Calculated properties

formula	symmetry	case	theory	result
Se8 Ti1 V3	R-3m	-	r²SCAN+rVV10	volume 21.3 Å³/atom
ScHf4S8	R-3m	-	r2SCAN	N(EF) including spin-orbit coupling 0.31 per eV per atom; cohesive energy with SOC 5.83 eV/atom
Cs3 La1 Pu2 Te6	C2/m	-	r²SCAN+rVV10	volume 41.5 Å³/atom
Ga1 Rb2 Sb2	Pnma	recoil-free γ-ray resonance absorption by antimony-121	r²SCAN+rVV10	site-averaged isomer shift δIS (rel. to InSb) -0.02 mm/s
Ni1 O7 P2 Zn1	P-1	-	r²SCAN+U	second-order elastic constant C11 245 GPa; second-order elastic constant C12 84.1 GPa; second-order elastic constant C13 33.7 GPa; second-order elastic constant C22 229 GPa; second-order elastic constant C23 45.5 GPa; second-order elastic constant C33 109 GPa
C1 Y2 Zn1	P63/mmc	-	r2SCAN	avg. Bader vol. (Y) 16.2 Å3; avg. Bader vol. (Zn) 31.9 Å3; avg. Bader vol. (C) 20.3 Å3
Mn1 Na2 Se3	C2/m	-	r2SCAN	average spin moment per Mn atom including induced moments 3 μ_B
Al1 Mn8 W3	P3m1	-	r2SCAN	plasma frequency ωp 1.47 eV; vF,rms 1.18 ×10⁵ m/s; ρλ 28.6 ×10⁻¹⁶ Ω m²; minimum plasma frequency 1.30 eV; largest intraband plasma frequency 1.56 eV; ρλ along the most favorable axis 25.8 ×10⁻¹⁶ Ω m²